Simulation summary

## Hf4InN [P2/m], dilute Li solute
DFT-r2SCAN results
solution enthalpy ΔH_sol of lithium: 0.57 eV
solution energy of Li at the solubility limit: 0.80 eV
volume change per Li solute atom: -1.3 Å3

## alpha-WB [I41/amd], dilute Li solute
DFT-r2SCAN results
solution enthalpy ΔH_sol of lithium: -0.49 eV
solution energy of Li at the solubility limit: -0.12 eV
volume change per Li solute atom: -2.6 Å3

## rhombohedral Hf4C3N [R-3m], Li at infinite dilution
DFT-r2SCAN results
solution enthalpy ΔH_sol of lithium: 0.82 eV
solution energy of Li at the solubility limit: 1.38 eV
volume change per Li solute atom: -1.4 Å3

## cubic Ti4CN3 [Pm-3m], Li at infinite dilution
DFT-r2SCAN results
solution enthalpy ΔH_sol of lithium: -0.76 eV
solution energy of Li at the solubility limit: -0.12 eV
volume change per Li solute atom: -1.4 Å3

## cubic Co28Al [I-43m], Li at infinite dilution
DFT-r2SCAN results
solution enthalpy ΔH_sol of lithium: 0.18 eV
solution energy of Li at the solubility limit: 0.18 eV
volume change per Li solute atom: -0.6 Å3

## rhombohedral Ta2Nb5Co6 [R-3m], Li at infinite dilution
DFT-r2SCAN results
solution enthalpy ΔH_sol of lithium: 0.93 eV
solution energy of Li at the solubility limit: 0.93 eV
volume change per Li solute atom: -4.6 Å3

## orthorhombic Ta3GaC [Cmcm], Li at infinite dilution
DFT-r2SCAN results
solution enthalpy ΔH_sol of lithium: 0.93 eV
solution energy of Li at the solubility limit: 1.48 eV
volume change per Li solute atom: -1.1 Å3

## rhombohedral Zr3C2 [R-3m], Li at infinite dilution
DFT-r2SCAN results
solution enthalpy ΔH_sol of lithium: 2.18 eV
solution energy of Li at the solubility limit: 2.18 eV
volume change per Li solute atom: -1.5 Å3